First-principles data

When TiPdGe in P-6m2, no. 187 is calculated with DFT-PBEsol, the density of states within about 0.2 eV of the Fermi level is 0.549 states/eV per atom, the mean Fermi velocity is 3.456 10⁵ m/s, the shear modulus (Hill average) is 65.62 GPa, the Young's modulus (Hill average) is 173.8 GPa, the elastic constant C11 is 290.8 GPa and the elastic constant C12 is 168.8 GPa.
We ran r²SCAN+SOC on TiNb2GaC3 in R3m, no. 160 and found that its density of states within about 0.2 eV of the Fermi level is 0.643 states/eV per atom.
We ran DFT-r2SCAN on Ir3Rh in Pm-3m, no. 221 and found that its density of states within about 0.2 eV of the Fermi level is 1.006 states/eV per atom, its Drude plasma energy (mean over directions) is 10.03 eV and its resistivity times mean free path, ρλ (mean over directions) is 3.844 10⁻¹⁶ Ω m².
We ran DFT-HSE06 on SrCuPb in P6_3/mmc, no. 194 (remark: doubtful: it relaxed to a cell whose proportions differ from the given one's by over 8%) and found that its density of states within about 0.2 eV of the Fermi level is 0.783 states/eV per atom.